Computed values

Calculations on the (100) facet of MgSc₂Pt₂ [P4/mbm, No. 127] (7.5 Å film) with DFT-LDA (remark: doubtful) yield a density of states within about 0.2 eV of the Fermi level of 0.747 states/eV per atom.
Calculations on the (010) facet of SrCaAuAl [Amm2, No. 38] (4.4 Å film) with r²SCAN+SOC (remark: doubtful) yield a density of states within about 0.2 eV of the Fermi level of 0.646 states/eV per atom.
Calculations on the (100) facet of SrLa₄Te₅ [I4/mmm, No. 139] (4.5 Å film) with HSEsol yield a density of states within about 0.2 eV of the Fermi level of 0.820 states/eV per atom.
Calculations on a (100) thin film of YFe₄Ge₂ (about 7 Å thick, with Pb for the outermost Ge) with BEEF-vdW yield a density of states within about 0.2 eV of the Fermi level of 0.952 states/eV per atom, a spin polarisation near the Fermi level of -8.27 % and a largest spin moment on one atom of 2.103 μB.
Calculations on a (001) thin film of Ir₆NiGa₅ (about 13 Å thick ({110} on the underlying cubic axes), with Al for the outermost Ga) with HSE06 hybrid DFT yield a density of states within about 0.2 eV of the Fermi level of 0.231 states/eV per atom, a spin polarisation near the Fermi level of 6.46 % and a largest spin moment on one atom of 1.291 μB.
Calculations on the (101̄0) facet of Zr₃PtCu₂Al₃ [P6̄2m, No. 189] (5.7 Å film) with r2SCAN meta-GGA yield a density of states within about 0.2 eV of the Fermi level of 0.946 states/eV per atom.
With WC, we obtain for the (100) facet of Sr₂Pt₄Si₃ [I4̄m2, No. 119] (4.1 Å film) a density of states within about 0.2 eV of the Fermi level of 0.491 states/eV per atom.
Calculations on the (010) surface of Zr3MoRu2Si3 [Amm2] (17.7 Å film) with r2SCAN meta-GGA yield a density of states within about 0.2 eV of the Fermi level of 0.483 states/eV per atom.
Calculations on the (110) facet of MgAu₂Sn [Fm3̄m, No. 225] (9.5 Å film) with r²SCAN+SOC yield a density of states within about 0.2 eV of the Fermi level of 0.337 states/eV per atom.
With r²SCAN+rVV10, we obtain for the (112̄0) facet of SrNiGe₂ [R3̄m, No. 166] (8.0 Å film) a density of states within about 0.2 eV of the Fermi level of 0.567 states/eV per atom.
With DFT (PBEsol), we obtain for SrCaPtAl [R3m, No. 160] a density of states within about 0.2 eV of the Fermi level of 0.764 states/eV per atom, a mean Fermi velocity of 4.314 10⁵ m/s, a shear modulus (Hill average) of 7.87 GPa, a Young's modulus (Hill average) of 21.62 GPa, an elastic constant C11 of 59.17 GPa and an elastic constant C12 of 42.76 GPa.
With WC, we obtain for a (101̄0) thin film of Sr₃PdSn₃Bi₂ (about 14 Å thick (on the ordered crystal's own axes), with Ba for the outermost Sr) a density of states within about 0.2 eV of the Fermi level of 0.357 states/eV per atom.